Calculated properties

amorphous InGaZnO_x (In/Ga/Zn molar ratio 1/3/6), O atom (bonded to 2 Ga and 1 Zn at 1.83 to 1.95 Å), undefected host, quenched structure no. 5 by LAK on r2SCAN geometries (remark: such values missed their lab check; a learned potential made the glass) → ¹⁷O C_Q 4.72 MHz
amorphous InGaZnO_x (In/Ga/Zn molar ratio 4/1/1), O atom (bonded to 3 In and 1 Zn at 1.97 to 2.29 Å), undefected host, quenched structure no. 6 by r2SCAN with semicore states (remark: such values missed their lab check; a learned potential made the glass) → ¹⁷O C_Q -2.46 MHz
amorphous oxide of In and Ga in the atomic ratio 2:1, O atom (bonded to 2 In and 1 Ga; 3.25 Å from the defect) at an O vacancy holding one H (charge -1; as H on metal; the missing O was bonded to 2 In and 1 Ga; nearest metals In at 1.9 Å, In at 2.0 Å, Ga at 2.8 Å, In at 3.4 Å and In at 3.4 Å) by HSE06 on r2SCAN geometries (remark: such values missed their lab check; a learned potential made the glass; it may ionize in a larger cell; metals trap two of the electrons, and in HSE06 such forms are almost never as stable as charge +1; includes a lasting rearrangement of the glass) → ¹⁷O C_Q 4.83 MHz
Ga2O3 in the amorphous phase, O atom (bonded to 3 Ga; to 2 Ga without the defect; 2.38 Å from the defect) at interstitial H (charge -1; as H on metal; nearest metals Ga at 1.5 Å, Ga at 2.2 Å, Ga at 2.7 Å, Ga at 2.8 Å and Ga at 2.9 Å) by LAK on r2SCAN geometries (remark: such values missed their lab check; a learned potential made the glass; usually not the lowest form at this charge) → ¹⁷O C_Q 3.29 MHz
amorphous In2O3, O atom (bonded to 4 In; 3.71 Å from the defect) at an O vacancy holding one H (charge -1; as H on metal; the missing O was bonded to 3 In; nearest metals In at 1.7 Å, In at 1.9 Å, In at 2.2 Å, In at 3.3 Å and In at 3.7 Å) by LAK on r2SCAN geometries (remark: such values missed their lab check; a learned potential made the glass; the structure isn't a minimum in HSE06; it may ionize in a larger cell; metals trap two of the electrons, and in HSE06 such forms are almost never as stable as charge +1) → ¹⁷O C_Q 2.40 MHz
amorphous oxide of In and Ga in the atomic ratio 1:5, O atom (bonded to 1 In and 2 Ga at 1.85 to 2.18 Å), undefected host, quenched structure no. 6 by LAK on r2SCAN geometries (remark: such values missed their lab check; a learned potential made the glass) → ¹⁷O C_Q 5.04 MHz
amorphous InGaZnO4 with a low mass density of 5.53 g cm⁻³, O atom (bonded to 2 In and 1 Ga; 3.10 Å from the defect) at an O vacancy holding one H (charge -1; as H on metal; the missing O was bonded to 3 In and 1 Zn; nearest metals Zn at 2.1 Å, In at 2.3 Å, In at 2.5 Å, In at 2.5 Å and In at 2.8 Å) by DFT-r2SCAN (remark: such values missed their lab check; a learned potential made the glass; it may ionize in a larger cell; metals trap two of the electrons, and in HSE06 such forms are almost never as stable as charge +1) → ¹⁷O C_Q 5.30 MHz, quadrupolar asymmetry parameter η_Q 0.18
amorphous In-Ga-Zn oxide (In:Ga:Zn = 2:1:3), O atom (bonded to 1 Ga and 2 Zn; 2.83 Å from the defect) at an O vacancy holding one H (charge -1; as H on metal; the missing O was bonded to 1 Ga and 3 Zn; nearest metals Ga at 1.8 Å, Zn at 1.9 Å, Zn at 2.5 Å, Zn at 2.9 Å and Zn at 3.3 Å) by LAK on r2SCAN geometries (remark: such values missed their lab check; a learned potential made the glass; it may ionize in a larger cell; metals trap two of the electrons, and in HSE06 such forms are almost never as stable as charge +1) → ¹⁷O C_Q 3.54 MHz